When Pt₄AuSi (I4/mcm) is calculated with DFT (r2SCAN), the formation energy is -0.24 eV per atom.
We ran DFT (r2SCAN) on Ir₃P₂ (P-4m2) and found that its formation energy is -0.37 eV per atom.
We ran DFT (r2SCAN) on EuNi₂Ga₃ (Cmcm) and found that its formation energy is -0.55 eV per atom.
When AgSb₂Te₄ (R-3m) is calculated with r2SCAN+rVV10, the formation energy is -0.11 eV per atom.
When scheelite-type CaZnF₄ is calculated with DFT-PBEsol, the formation energy is -3.12 eV per atom.
When BaPd₂Ga₂ (I4/mmm) is calculated with DFT-PBEsol, the formation energy is -0.67 eV per atom.
When YWN₃ (Cc) is calculated with DFT (r2SCAN), the formation energy is -1.18 eV per atom.
We ran DFT (r2SCAN) on rhombohedral PbZrO₃ (R3c) and found that its formation energy is -2.71 eV per atom.
When double perovskite Ba₂ScNbO₆ (Fm-3m) is calculated with DFT (r2SCAN), the formation energy is -3.43 eV per atom.
We ran DFT-PBE on Co₅Ir₃P₄ (P-42m) and found that its formation energy is -0.47 eV per atom.
We ran DFT (r2SCAN) on PbHfGeTe₄ (P2₁/m) and found that its formation energy is -0.54 eV per atom.
We ran DFT-PBE on Ba₂GeSi (Pmmn) and found that its formation energy is -0.52 eV per atom.